intermetallic SrNi<sub>4</sub>Au<sub>8</sub> [I4/mmm]
functional: DFT (r2SCAN)
mean Sr Bader volume: 16.2 Å^3
mean Ni Bader volume: 11.5 Å^3
mean Au Bader volume: 19.3 Å^3

intermetallic TaAuZn<sub>2</sub> [P4mm]
functional: DFT (r2SCAN)
mean Ta Bader volume: 15.7 Å^3
mean Au Bader volume: 19.6 Å^3
mean Zn Bader volume: 13.6 Å^3

intermetallic Y<sub>5</sub>PtIn<sub>4</sub> [P4/mmm]
functional: DFT (r2SCAN)
mean Y Bader volume: 17.7 Å^3
mean Pt Bader volume: 29.6 Å^3
mean In Bader volume: 34.1 Å^3

GaSnSe<sub>2</sub> (gallium tin selenide) [I4/mcm]
functional: r²SCAN+rVV10
mean Ga Bader volume: 14.7 Å^3
mean Sn Bader volume: 27.6 Å^3
mean Se Bader volume: 31.0 Å^3

CaCrCuAs2 [I-4m2]
functional: DFT (r2SCAN)
mean Ca Bader volume: 14.7 Å^3
mean Cr Bader volume: 12.6 Å^3
mean Cu Bader volume: 14.2 Å^3
mean As Bader volume: 27.1 Å^3

PaS<sub>3</sub> (protactinium sulfide) [P2<sub>1</sub>/m]
functional: r²SCAN+rVV10
mean Pa Bader volume: 18.1 Å^3
mean S Bader volume: 24.4 Å^3

intermetallic Mg<sub>2</sub>Co<sub>2</sub>Ga [P4/mbm]
functional: DFT (r2SCAN)
mean Mg Bader volume: 6.2 Å^3
mean Co Bader volume: 21.4 Å^3
mean Ga Bader volume: 20.4 Å^3

intermetallic CaAu<sub>2</sub>Zn<sub>3</sub> [P6/mmm]
functional: DFT (r2SCAN)
mean Ca Bader volume: 14.1 Å^3
mean Au Bader volume: 23.3 Å^3
mean Zn Bader volume: 16.4 Å^3

intermetallic Y<sub>4</sub>RhAl<sub>12</sub> [Im-3m]
functional: DFT (r2SCAN)
mean Y Bader volume: 15.9 Å^3
mean Rh Bader volume: 33.5 Å^3
mean Al Bader volume: 18.5 Å^3

Ag1 Se2 Te1 Y4 [P2/m]
functional: r²SCAN+rVV10
mean Ag Bader volume: 35.1 Å^3
mean Y Bader volume: 16.6 Å^3
mean Te Bader volume: 38.9 Å^3
mean Se Bader volume: 32.0 Å^3

intermetallic ZrTaFe [Amm2]
functional: DFT (r2SCAN)
mean Zr Bader volume: 15.4 Å^3
mean Ta Bader volume: 20.1 Å^3
mean Fe Bader volume: 16.9 Å^3

C<sub>18</sub>H<sub>26</sub>Mo<sub>4</sub>N<sub>6</sub>O<sub>14</sub> [P-1]
functional: r²SCAN+rVV10
mean N Bader volume: 11.0 Å^3
mean H Bader volume: 5.3 Å^3
mean Mo Bader volume: 9.5 Å^3
mean C Bader volume: 7.4 Å^3
mean O Bader volume: 17.1 Å^3

intermetallic CaLa<sub>2</sub>Ni<sub>2</sub> [P4/mbm]
functional: DFT (r2SCAN)
mean Ca Bader volume: 17.6 Å^3
mean La Bader volume: 26.9 Å^3
mean Ni Bader volume: 25.7 Å^3

MgSbS2Br [C2/m]
functional: r²SCAN+rVV10
mean Mg Bader volume: 5.8 Å^3
mean Sb Bader volume: 21.8 Å^3
mean S Bader volume: 27.3 Å^3
mean Br Bader volume: 34.0 Å^3

intermetallic Ti<sub>2</sub>Ni<sub>2</sub>Zn<sub>3</sub> [R-3m]
functional: DFT (r2SCAN)
mean Ti Bader volume: 10.5 Å^3
mean Ni Bader volume: 15.8 Å^3
mean Zn Bader volume: 14.6 Å^3

SrMg2Ga2N4 [Cm]
functional: DFT (r2SCAN)
mean Sr Bader volume: 16.6 Å^3
mean Mg Bader volume: 5.2 Å^3
mean Ga Bader volume: 10.0 Å^3
mean N Bader volume: 17.1 Å^3